An In atom (bonded to 5 O; 3.97 Å from the defect) at an O vacancy (charge 0; the missing O was bonded to 2 In and 2 Zn; nearest metals In at 1.5 Å, Zn at 2.3 Å, In at 2.3 Å, Zn at 3.3 Å and Ga at 3.4 Å) in amorphous InGaZnO4 of low density (5.24 g/cm³) was studied in LAK on r2SCAN geometries (remark: such values missed their lab check, which had only other elements; a learned potential made the glass), where its nuclear quadrupole interaction constant C_Q(¹¹⁵In) equals -258 MHz.